When a F_O-Y_Hf pair in ordered Hf0.5Zr0.5O2 (No. 7) (polar orthorhombic phase, Hf and Zr in alternate (001) planes, charge +1, spin 1/2, on the O site with 2 Hf and 1 Zr at a mean 2.11 Å, about C1 symmetry, nucleus: Hf with 7 O at 2.00 to 2.25 Å, 3.13 Å from the atom with the most spin) is calculated with HSE06 (remark: a lower, rearranged state exists; the isotropic part lacks core polarization), the isotropic hyperfine coupling constant of ¹⁷⁷Hf is -5.90 MHz and the dipolar ¹⁷⁷Hf hyperfine coupling constant T (A∥ = a_iso + 2T) is 0.17 MHz.
We ran DD-PBE0 on HSE06 geometries on a F_O-Zr_Hf pair in ferroelectric orthorhombic hafnium dioxide (charge 0, spin 1/2, on the O site with 3 Hf at a mean 2.10 Å, about C1 symmetry, nucleus: Hf with 7 O at 2.06 to 2.25 Å, 3.22 Å from the atom with the most spin) (remark: hardly checked against measurements for such a metal; the electron may be partly the host's own; the isotropic part lacks core polarization) and found that its isotropic hyperfine coupling constant of ¹⁷⁷Hf is -9.57 MHz and its dipolar ¹⁷⁷Hf hyperfine coupling constant T (A∥ = a_iso + 2T) is 3.51 MHz.
When F on O's site next to a vacancy of O in HfSiO4 (I41/amd) (charge -2, spin 1/2, about Cs symmetry, nucleus: Hf with 6 O at 2.09 to 2.33 Å and 1 F at 2.23 Å, 3.4 Å from the atom with the most spin) is calculated with r2SCAN on HSE06 geometries (remark: hardly checked against measurements for such a metal; the orbital term is left out, and may be large; the isotropic part lacks core polarization), the isotropic hyperfine coupling constant of ¹⁷⁷Hf is -21.3 MHz and the dipolar ¹⁷⁷Hf hyperfine coupling constant T (A∥ = a_iso + 2T) is -0.54 MHz.
When a Hf_Al-Mg_Al pair in corundum (aluminium oxide) (charge +1, spin 1/2, about C1 symmetry, nucleus: Hf with 6 O at 1.97 to 2.14 Å, part of the defect, 4.34 Å from the atom with the most spin) is calculated with PBEsol on HSE06 geometries (remark: the isotropic part lacks core polarization), the isotropic hyperfine coupling constant of ¹⁷⁷Hf is 0.06 MHz and the dipolar ¹⁷⁷Hf hyperfine coupling constant T (A∥ = a_iso + 2T) is 0.78 MHz.